Formula; System; Theory; Remark; Result
model 3 of an O vacancy near the interface of SiO₂ on polar 4H-SiC faces; 5.6 Å into the amorphous SiO2 from interface 1, the Si face, (0001), of 4H-SiC against SiO2, total charge 0, reaction: Si-Si + H2 → Si-H + H-Si; RPBE + transition-state theory with a kT/h prefactor; "one path at one site in one model; may include a change elsewhere in the stack; not checked against measurements"; "log10(k_f/s⁻¹) with zero-point energy correction at 125 °C -15.8; log10(k_f/s⁻¹) with zero-point energy correction at 400 °C -3.8; log10(k_rev/s⁻¹) with zero-point energy correction at 125 °C -24.7; log10(k_rev/s⁻¹) with zero-point energy correction at 400 °C -9.1"
an O vacancy near the interface of HfO2/SiO2 on Si(001); 0.3 Å into the Si from interface 1, the upper (001) face of Si against SiO2, total charge 0, reaction: Si-Si + NH3 → Si-NH2 + H-Si; HISS + transition-state theory with a kT/h prefactor; "one path at one site in one model; the molecule starts bonded to another atom; not checked against measurements"; "log10(k_f/s⁻¹) with zero-point energy correction at 125 °C -36.4; log10(k_f/s⁻¹) with zero-point energy correction at 400 °C -16.0"
host Si-O bond close to the interface of an amorphous HfO₂ film on amorphous SiO₂; 1.3 Å into the amorphous SiO2 from interface 1, total charge 0, reaction: among the atoms of Si-O + NH3, a step that breaks Hf-O, Hf-O, Si-O, Si-N and N-H and forms Si-N and O-H; HISS + transition-state theory with a kT/h prefactor; "one path at one site in one model; a more direct path may be much lower; may include a change elsewhere in the stack; not checked against measurements"; "log10(k_f/s⁻¹) with zero-point energy correction at 125 °C -5.0; log10(k_f/s⁻¹) with zero-point energy correction at 400 °C 2.5; log10(k_rev/s⁻¹) with zero-point energy correction at 125 °C -1.0; log10(k_rev/s⁻¹) with zero-point energy correction at 400 °C 4.9"
dangling bond on an O atom bonded to two Hf, near the interface between amorphous HfO₂ and 1L WS₂; 1.5 Å into the amorphous HfO2 from interface 2, total charge 0, reaction: O-H → bare O + H on a nearby anion; HISS + transition-state theory with a kT/h prefactor; "one path at one site in one model; not checked against measurements"; "log10(k_f/s⁻¹) with zero-point energy correction at 125 °C 7.4; log10(k_f/s⁻¹) with zero-point energy correction at 400 °C 9.9"
•Si≡N3 defect near the interface of Si₃N₄ on polar-face Al₀.₂₅Ga₀.₇₅N; 1.0 Å into the amorphous Si3N4 from interface 2, the N face, (000-1), of Al0.25Ga0.75N against Si3N4, total charge 0, reaction: Si-H + HF → Si-F + H2; r2SCAN+rVV10 + transition-state theory with a kT/h prefactor; "one path at one site in one model; not checked against measurements"; "log10(k_f/s⁻¹) with zero-point energy correction at 125 °C -9.9; log10(k_f/s⁻¹) with zero-point energy correction at 400 °C -0.3; log10(k_rev/s⁻¹) with zero-point energy correction at 125 °C -8.7; log10(k_rev/s⁻¹) with zero-point energy correction at 400 °C 0.3"
an O vacancy near the interface of GeO2 on Ge(001); 1.9 Å into the amorphous GeO2 from interface 1, total charge +1, reaction: Ge-H-Ge → Ge-Ge + H on a nearby anion; HISS + transition-state theory with a kT/h prefactor; "one path at one site in one model; not checked against measurements"; "log10(k_f/s⁻¹) with zero-point energy correction at 125 °C -8.0; log10(k_f/s⁻¹) with zero-point energy correction at 400 °C 0.8"
Ge•(Si₂Ge) dangling bond near the relaxed Si₀.₂₅Ge₀.₇₅(001)/SiO₂ boundary; 0.9 Å into the Si0.25Ge0.75 from interface 1, total charge 0, reaction: Ge-H → bare Ge + H on a nearby anion; HISS + transition-state theory with a kT/h prefactor; "one path at one site in one model; the same calculation in HSE06 missed its lab check"; "log10(k_f/s⁻¹) with zero-point energy correction at 125 °C -16.4; log10(k_f/s⁻¹) with zero-point energy correction at 400 °C -4.2"
•Ge≡Si3 dangling-bond center close to the SiO₂/relaxed Si₀.₇₅Ge₀.₂₅(001) interface; 0.5 Å into the Si0.75Ge0.25 from interface 2, total charge 0, reaction: Ge• + HCl → Ge-Cl + H; r2SCAN + transition-state theory with a kT/h prefactor; "one path at one site in one model; the released atom ends up bonded, not free; not checked against measurements"; "log10(k_f/s⁻¹) with zero-point energy correction at 125 °C 2.9; log10(k_f/s⁻¹) with zero-point energy correction at 400 °C 7.2; log10(k_rev/s⁻¹) with zero-point energy correction at 125 °C 3.3; log10(k_rev/s⁻¹) with zero-point energy correction at 400 °C 7.4"
Ga3≡N• dangling bond near the SiO2/polar Al0.25Ga0.75N interfaces; 0.9 Å into the Al0.25Ga0.75N from interface 2, the N face, (000-1), of Al0.25Ga0.75N against SiO2, total charge 0, reaction: N-H → bare N + H on a nearby anion; HSE06 + transition-state theory with a kT/h prefactor; "one path at one site in one model; not checked against measurements"; "log10(k_f/s⁻¹) with zero-point energy correction at 125 °C -0.1; log10(k_f/s⁻¹) with zero-point energy correction at 400 °C 5.4; log10(k_rev/s⁻¹) with zero-point energy correction at 125 °C 9.6; log10(k_rev/s⁻¹) with zero-point energy correction at 400 °C 11.2"
an O vacancy near the interface of Al2O3 on Al0.25Ga0.75N(0001); 2.7 Å into the amorphous Al2O3 from interface 1, the Ga face, (0001), of Al0.25Ga0.75N against Al2O3, total charge +2, reaction: H in the O vacancy + H on a nearby anion → the vacancy + H2; HSE06 + transition-state theory with a kT/h prefactor; "one path at one site in one model; not checked against measurements"; "log10(k_f/s⁻¹) with zero-point energy correction at 125 °C -1.1; log10(k_f/s⁻¹) with zero-point energy correction at 400 °C 4.8"
Si(001)/SiO₂ interface; Si dangling bond (backed by three Si, a centre of the Pb family) near the interface, 0.9 Å into the Si from interface 1, total charge 0, reaction: Si-Cl + H2O → Si-OH + HCl; HSE06 + transition-state theory with a kT/h prefactor; "one path at one site in one model; more than one step, with one saddle converged; not checked against measurements"; "log10(k_f/s⁻¹) with zero-point energy correction at 125 °C -5.9; log10(k_f/s⁻¹) with zero-point energy correction at 400 °C 2.0"